DFT results

(001) PdPS surface (P213), d_slab = 11.6 Å by r2SCAN (remark: doubtful: it includes the strain energy of another functional's geometry) -> specific surface energy 0.39 J/m²
(101) AgPbSeF surface (P4/nmm), d_slab = 11.2 Å by LDA (remark: doubtful: it includes the strain energy of another functional's geometry) -> specific surface energy 0.57 J/m²
(10-10) MgHf2Pt4Zn surface (R-3m), d_slab = 3.9 Å by PET-OMat-S (machine-learned potential) -> specific surface energy 1.48 J/m²
(001) KAt surface (Fm-3m), d_slab = 14.4 Å by PET-MAD-S 1.6 (machine-learned potential) -> specific surface energy 0.12 J/m²
(110) NaPbIrH6 surface (F-43m), d_slab = 10.4 Å by PBEsol -> specific surface energy 0.25 J/m²
Ba2MgO3 (C2/c), (001) surface, 18.7 Å film by SG4 (remark: doubtful: it includes the strain energy of another functional's geometry) -> specific surface energy 0.68 J/m²
BeCdHgS3 (P3m1), (11-20) surface, 5.8 Å film by PBEsol -> specific surface energy 0.28 J/m²
In4GaTe5 (Immm), (100) surface, 8.6 Å film by MS1 (remark: doubtful: it includes the strain energy of another functional's geometry) -> specific surface energy 0.30 J/m²
(100) Ni2AgSn surface (Ama2), d_slab = 4.4 Å by PBEsol -> specific surface energy 1.10 J/m²
AgBi2O3F (P21/m), (010) surface, 5.3 Å film by SevenNet-l3i5+D3(BJ) (machine-learned potential) -> specific surface energy 0.67 J/m²
Ti6Co5Cu (Immm), (001) surface, 6.3 Å film by EAM (force field) -> specific surface energy 1.71 J/m²
(110) Nb2MoZn surface (P4/mmm), d_slab = 4.6 Å by optB86b-vdW (remark: doubtful: it includes the strain energy of another functional's geometry) -> specific surface energy 2.35 J/m²
(11-20) TiTaW surface (P3m1), d_slab = 11.3 Å by r2SCAN -> specific surface energy 2.61 J/m²
(10-11) Ce2N2Se surface (P-3m1), d_slab = 6.1 Å by HSE06 -> specific surface energy 1.23 J/m²
(100) ordered ZnSe0.2Te0.8 surface (I-4m2), d_slab = 6.4 Å by HSE06 -> specific surface energy 0.31 J/m²
(010) HfPd6Zn5 surface (Cmmm), d_slab = 12.0 Å by PBEsol -> specific surface energy 1.63 J/m²
(11-20) VTlF2 surface (R-3m), d_slab = 9.8 Å by HSE06 (remark: doubtful: it includes the strain energy of another functional's geometry) -> specific surface energy 0.58 J/m²
(111) L12 TiAl3 surface (Pm-3m), d_slab = 9.1 Å by LDA (remark: doubtful: it includes the strain energy of another functional's geometry) -> specific surface energy 1.21 J/m²
(110) Cs2HfCl4Br2 surface (C2/m), d_slab = 12.7 Å by TM (remark: doubtful: it includes the strain energy of another functional's geometry) -> specific surface energy 0.14 J/m²
(010) ordered Sb2Se1.5Te1.5 surface (Immm), d_slab = 6.0 Å by PBEsol -> specific surface energy 0.22 J/m²
MnCo5Zn2 (I4/mmm), (100) surface, 10.0 Å film by HSE06 (remark: doubtful: it includes the strain energy of another functional's geometry) -> specific surface energy 1.51 J/m²
(100) Hf8Si surface (I4/mmm), d_slab = 18.6 Å by PET-OMat-S (machine-learned potential) -> specific surface energy 1.83 J/m²
(001) Ru5PdGa6 surface (Immm), d_slab = 6.4 Å by PBEsol -> specific surface energy 1.97 J/m²
(100) YWN3 surface (Ama2), d_slab = 5.6 Å by r²SCAN+SOC (remark: doubtful: it includes the strain energy of another functional's geometry) -> specific surface energy 1.58 J/m²
(101) LaCo2As2 surface (I4/mmm), d_slab = 11.2 Å by WC (remark: doubtful: it includes the strain energy of another functional's geometry) -> specific surface energy 1.29 J/m²
(110) InAlAsSb surface (Pmn21), d_slab = 11.2 Å by SCAN+rVV10 (remark: doubtful: it includes the strain energy of another functional's geometry) -> specific surface energy 0.61 J/m²
(0001) Co3Ga2Al2 surface (R-3m), d_slab = 19.2 Å by HSE06 (remark: doubtful: it includes the strain energy of another functional's geometry) -> specific surface energy 1.54 J/m²
(0001) Ca3Mg4 surface (P63/m), d_slab = 5.4 Å by PET-OMat-S (machine-learned potential) -> specific surface energy 0.47 J/m²
(110) ZrRuSb surface (F-43m), d_slab = 6.6 Å by TM (remark: doubtful: it includes the strain energy of another functional's geometry) -> specific surface energy 1.72 J/m²
(001) TiWSi4 surface (C2/m), d_slab = 14.1 Å by PET-OMat-S (machine-learned potential) -> specific surface energy 1.40 J/m²
(001) LaPtGe2 surface (Cmcm), d_slab = 4.4 Å by PBEsol -> specific surface energy 1.19 J/m²
(110) La5Ag3 surface (P4/mmm), d_slab = 5.3 Å by HSEsol (remark: doubtful: it includes the strain energy of another functional's geometry) -> specific surface energy 0.82 J/m²